crystal; space group; method; result
Gd1 Pb3; Pm-3m, No. 221; r²SCAN; N(EF) including spin-orbit coupling 0.73 per eV per atom
Hf4CoCu3; Pmm2; r²SCAN; "N(EF) including spin-orbit coupling 0.71 per eV per atom; atomisation energy per atom including spin-orbit effects 5.23 eV atom⁻¹"
In4 Pt1 Rh1 Sc2; Amm2, No. 38; r²SCAN; N(EF) including spin-orbit coupling 0.52 per eV per atom
ordered W0.3125Mo0.6875; Pm, No. 6; r²SCAN; N(EF) including spin-orbit coupling 0.52 per eV per atom
Ni15 Ta1 Zn4; P4/mmm, No. 123; r²SCAN; "N(EF) including spin-orbit coupling 0.56 per eV per atom; atomisation energy per atom including spin-orbit effects 4.26 eV atom⁻¹"
O6 Sb1 Sn2; P42/mnm, No. 136; r²SCAN; N(EF) including spin-orbit coupling 0.23 per eV per atom
Cr1 Nb2 Se4 Te2; P1, No. 1; r2SCAN+rVV10; N(EF) including spin-orbit coupling 0.55 per eV per atom
As2 Bi1 La4; Cmcm, No. 63; r2SCAN+rVV10; N(EF) including spin-orbit coupling 0.64 per eV per atom
Pr7C3I10; P-1; r2SCAN+rVV10; N(EF) including spin-orbit coupling 0.21 per eV per atom
Y5Sb2Te2; Cmce; r2SCAN+rVV10; N(EF) including spin-orbit coupling 0.69 per eV per atom
Al2 Co1 Ir1; Fm-3m, No. 225; r²SCAN; "N(EF) including spin-orbit coupling 0.24 per eV per atom; atomisation energy per atom including spin-orbit effects 5.36 eV atom⁻¹"
Au1 Cu2 Ti2; P4/mbm, No. 127; r²SCAN; N(EF) including spin-orbit coupling 0.98 per eV per atom
C3 Hf4 S3 V2; C2/c, No. 15; r²SCAN; "N(EF) including spin-orbit coupling 0.27 per eV per atom; atomisation energy per atom including spin-orbit effects 6.65 eV atom⁻¹"
Ag2 Au9 Pt1; P4/mmm, No. 123; r²SCAN; N(EF) including spin-orbit coupling 0.26 per eV per atom
Bi2 La5 Sb2; Cmce, No. 64; r2SCAN+rVV10; N(EF) including spin-orbit coupling 0.84 per eV per atom
Al4 Au1 La2 Zn3; P-4m2, No. 115; r²SCAN; N(EF) including spin-orbit coupling 0.33 per eV per atom
Ga1 Hf3; Pm-3m, No. 221; r²SCAN; N(EF) including spin-orbit coupling 0.75 per eV per atom
Ta2MoB6; P6/mmm; r²SCAN; N(EF) including spin-orbit coupling 0.32 per eV per atom
Ga2 Hg3 I2; P2/m, No. 10; r2SCAN+rVV10; N(EF) including spin-orbit coupling 0.19 per eV per atom
C1 Ni2 Ta4; Fd-3m, No. 227; r²SCAN; "N(EF) including spin-orbit coupling 0.91 per eV per atom; atomisation energy per atom including spin-orbit effects 7.16 eV atom⁻¹"
Y2FeIrO7; Imma; r2SCAN+U; N(EF) including spin-orbit coupling 0.26 per eV per atom
MgTiAuZn; F-43m; r²SCAN; N(EF) including spin-orbit coupling 0.49 per eV per atom
Ag3 Bi2 Pd4; P-3m1, No. 164; r²SCAN; N(EF) including spin-orbit coupling 0.36 per eV per atom
As3 Cu4 O12 Pb1; P-1, No. 2; r²SCAN; N(EF) including spin-orbit coupling 0.13 per eV per atom